Calculated properties

When V4Ga2O11 in P-1, No. 2 is calculated with r²SCAN+U, with HSE06's ε∞, the highest Γ-point phonon frequency including LO–TO splitting is 924 cm^-1 and the zero-frequency birefringence is 2.43.
When Mg3FeGe2O8 in Pmc21 is calculated with r²SCAN+U, with HSE06's ε∞, the highest Γ-point phonon frequency including LO–TO splitting is 862 cm^-1 and the polar coupling factor 1/ε(∞) − 1/ε(0) is 0.195.
We ran r²SCAN+U, with HSE06's ε∞ on V2Si2O7 in P-1, No. 2 and found that its highest Γ-point phonon frequency including LO–TO splitting is 1289 cm^-1.
When K3MnO3 in P21/c is calculated with r²SCAN, with HSE06's ε∞, the highest Γ-point phonon frequency including LO–TO splitting is 665 cm^-1 and the spectral width with ε′ < 0 between 770 and 1250 cm⁻¹ is 0 cm^-1.
When MnK4O4 in P-1, No. 2 is calculated with r²SCAN, with HSE06's ε∞, the highest Γ-point phonon frequency including LO–TO splitting is 737 cm^-1 and the zero-frequency birefringence is 0.209.
We ran r²SCAN+U, with HSE06's ε∞ on Ni2SiO4 in Fd-3m, No. 227 and found that its highest Γ-point phonon frequency including LO–TO splitting is 948 cm^-1 and its spectral width with ε′ < 0 between 770 and 1250 cm⁻¹ is 146.2 cm^-1.
When GeV3O9 in Cc, No. 9 is calculated with r²SCAN+U, with HSE06's ε∞, the highest Γ-point phonon frequency including LO–TO splitting is 1020 cm^-1 and the largest principal refractive index is 2.07.
We ran r²SCAN+U, with HSE06's ε∞ on BaMn2O4 in Pbcm and found that its highest Γ-point phonon frequency including LO–TO splitting is 752 cm^-1.
We ran r²SCAN+U, with HSE06's ε∞ on double perovskite MnNiY2O6 and found that its highest Γ-point phonon frequency including LO–TO splitting is 697 cm^-1 and its largest principal refractive index is 2.32.